First-principles data

compound	space group	functional	result	experiment
Li3In3RhO8	R-3m, #166	r²SCAN shifted to the HSE06 gap	refractive index perpendicular to the c axis at 589 nm 2.13; refractive index along the c axis at 589 nm 2.32	-
Ba4SnS5	I4, #79	r²SCAN+rVV10 shifted to the HSE06 gap	refractive index perpendicular to the c axis at 589 nm 2.47; refractive index along the c axis at 589 nm 2.46	-
PdVF6	P-1, #2	r²SCAN+U shifted to the HSE06 gap	589 nm refractive index along an indicatrix axis inclined at 51° to a 1.82; n (λ = 589 nm, E at 21° to b) 1.87; refractive index at 15° from [001] at a wavelength of 589 nm 1.92	-
Rb3Pb2US6	C2/m, #12	r²SCAN+rVV10 shifted to the HSE06 gap	refractive index at 589 nm normal to the ab plane 2.35; b-axis refractive index at 589 nm 2.66; n (E ∥ a, λ = 589 nm) 2.67	-
AgCuO2	P2_1/c, #14	r²SCAN shifted to the HSE06 gap	refractive index at 11° from [001] at a wavelength of 589 nm 3.27; b-axis refractive index at 589 nm 3.48; 589 nm refractive index along an indicatrix axis inclined at 29° to a 4.06	-
Ac3Cu2GaO9	P-3m1, #164	r²SCAN shifted to the HSE06 gap	refractive index perpendicular to the c axis at 589 nm 3.93; refractive index along the c axis at 589 nm 3.77	-
chopinite magnesium orthophosphate	P2_1/c, #14	r²SCAN shifted to the HSE06 gap	n (λ = 589 nm, E nearly ⊥ ab) 1.60; b-axis refractive index at 589 nm 1.63; 589 nm refractive index along an indicatrix axis inclined at 7° to a 1.63	refractive index = 1.54 (farringtonite, at 589 nm, least principal value, natural mineral)
Pb2Ti4O9F2	C2/m, #12	r²SCAN shifted to the HSE06 gap	refractive index n at 589 nm for polarisation normal to (100) 2.28; b-axis refractive index at 589 nm 2.33; refractive index along the c axis at 589 nm 2.35	-
FeVMoO7	P-1, #2	r²SCAN+U shifted to the HSE06 gap	refractive index at 19° from [001] at a wavelength of 589 nm 2.11; n (λ = 589 nm, E at 25° to b) 2.19; 589 nm refractive index along an indicatrix axis inclined at 31° to a 2.22	-
C10H16N4O2	P-1, #2	r²SCAN+rVV10 shifted to the HSE06 gap	589 nm refractive index along an indicatrix axis inclined at 27° to a 1.55; n (λ = 589 nm, E at 59° to b) 1.75; n (λ = 589 nm, E at 39° to b) 1.82	-
Pr2(I2O6)(IO3)4	P2_1/c, #14	r²SCAN shifted to the HSE06 gap	b-axis refractive index at 589 nm 2.00; refractive index at 5° from [001] at a wavelength of 589 nm 2.05; principal refractive index at 589 nm (axis close to the bc-plane normal) 2.11	-
K2RuO3	P63/m	r²SCAN shifted to the HSE06 gap	refractive index perpendicular to the c axis at 589 nm 1.86; refractive index along the c axis at 589 nm 1.66	-